First-principles data

SCAN0 predicts that MgCdZnSe3 (P63mc, #186) (at 1.5 GPa) has a threshold energy for strong absorption (10 per micrometer) of 4.354 eV, a reflectivity R(λ = 589 nm) of 15.19 %, an index of refraction n for 589 nm light of 2.277, an imaginary refractive index (589 nm) of 0.000, an index of refraction n for 193 nm light of 2.864 and an imaginary refractive index (193 nm) of 1.264.